When Y2Ni2Ga in No. 71 is calculated with r²SCAN, the percentage lattice strain Δa/a at 1% volume dilatation is 0.23, the relative change in lattice constant b (%) for a volume expansion of 1% is 0.35 and the Δc/c (%) per 1% ΔV/V is 0.42. When Y3TaO7 in No. 63 is calculated with r²SCAN, the percentage lattice strain Δa/a at 1% volume dilatation is 0.42, the relative change in lattice constant b (%) for a volume expansion of 1% is 0.32 and the Δc/c (%) per 1% ΔV/V is 0.26. We ran r²SCAN+rVV10 on MnSbSe2Br in No. 62 and found that its percentage lattice strain Δa/a at 1% volume dilatation is 0.37, its relative change in lattice constant b (%) for a volume expansion of 1% is 0.16 and its Δc/c (%) per 1% ΔV/V is 0.47. We ran r²SCAN+rVV10 on InAsS3 in No. 36 and found that its percentage lattice strain Δa/a at 1% volume dilatation is 0.09, its relative change in lattice constant b (%) for a volume expansion of 1% is 0.70 and its Δc/c (%) per 1% ΔV/V is 0.21.